Simulation summary

MnInOSe (space group P4/nmm) was studied in DFT-PBEsol, where its density of states within about 0.2 eV of the Fermi level equals 0.540 states/eV per atom, its spin polarisation near the Fermi level equals 41.62 % and its largest spin moment on one atom equals 3.531 μB.
Ni8Fe2Mn (space group C2/m) (uniaxially strained by +3.6% along [100]) was studied in DFT-PBEsol, where its density of states within about 0.4 eV of the Fermi level equals 1.133 states/eV per atom, its spin polarisation near the Fermi level equals -34.41 %, its largest spin moment on one atom equals 3.148 μB, its energy relative to the unstrained cell equals 9.628 meV/atom and its uniaxial stress, positive in tension equals 7.401 GPa.
CoBa2PO6 (space group Fm-3m) (↑↓↑↓ spin stacking of (111) planes) was studied in TASK, where its net moment equals 0.0 μB per atom.
Within DFT (r2SCAN), CePdAs2 (space group P4/nmm) is found to have an elastic constant C33 of 152.9 GPa, an elastic constant C44 of 44.77 GPa, a Poisson's ratio (Hill average) of 0.306, a longitudinal speed of sound in a polycrystal of 4.469 km/s, a transverse speed of sound in a polycrystal of 2.364 km/s and an elastic Debye temperature of 289.7 K.
Within MACE-MPA-0 (machine-learned potential), TaSn2MnO8 (space group Immm) is found to have a bulk modulus of 171 GPa.
FeZrSi (space group P4/nmm) was studied in hybrid DFT (HSE06), where its lowest optical phonon at the zone centre (negative if imaginary) equals 131.8 cm⁻¹.
Within DFT (r2SCAN), Pt5Co (space group C2/m) (at p = 16 GPa) is found to have a density of states within about 0.2 eV of the Fermi level of 0.976 states/eV per atom, a spin polarisation near the Fermi level of -25.64 %, a shear modulus (Hill average) of 104.1 GPa, a Young's modulus (Hill average) of 282.9 GPa, a largest spin moment on one atom of 2.219 μB and a Poisson's ratio (Hill average) of 0.358.
Within PET-MAD-S 1.6 (machine-learned potential), Sn3SSe3Te2 (space group P3m1) (P3m1 atomic arrangement with 0% mixed pairs) (remark: doubtful: it includes the strain energy of another functional's geometry) is found to have an energy relative to the P3m1 order with 25% unlike pairs of 0.523 meV/atom.
Within PET-OMat-S (machine-learned potential), In3GaZn2Ba6 (space group Immm) is found to have a shear modulus (Hill average) of 10.30 GPa, a Young's modulus (Hill average) of 26.95 GPa, a Poisson's ratio (Hill average) of 0.308, a longitudinal speed of sound in a polycrystal of 2.707 km/s, a transverse speed of sound in a polycrystal of 1.426 km/s and an elastic Debye temperature of 142.0 K.
Within DFT (r2SCAN), Al3Co3MoNb (space group Pmm2) is found to have a density of states within about 0.2 eV of the Fermi level of 0.518 states/eV per atom, a spin polarisation near the Fermi level of 19.23 % and a largest spin moment on one atom of 1.889 μB.
Within r²SCAN+rVV10, Mo2CrO8 (space group P-3m1) is found to have a net moment of 0.2 μB per atom.
ordered PtSe0.125S0.875 (space group P1) was studied in CHGNet 0.3.0 (machine-learned potential), where its volume equals 18 Å³ per atom.